DFT results

Within hybrid DFT (HSE06), In replacing Si near the amorphous SiO2/amorphous InGaZnO4 interface (structural model 2) (a-SiO2 side, 0.3 Å from interface 1, site with 4 O nearest neighbors) (remark: one site in one model; shallow levels aren't counted; includes a wider rearrangement of the stack) is found to have a stable charge with the Fermi level at the VBM of amorphous InGaZnO4 of 1 e and a stable charge with the Fermi level at the CBM of amorphous InGaZnO4 of -1 e.
O-site N near the a-Al2O3/a-InGaZnO4 interface (layer: amorphous Al2O3, distance from interface 2: 0.4 Å, bonded atoms: 2 Al + 2 In) was studied in DFT (r2SCAN) (remark: one site in one model; shallow levels aren't counted; includes a wider rearrangement of the stack; a more oxidized form may be more stable), where its stable charge with the Fermi level at the VBM of amorphous InGaZnO4 equals 5 e and its stable charge with the Fermi level at the CBM of amorphous InGaZnO4 equals -1 e.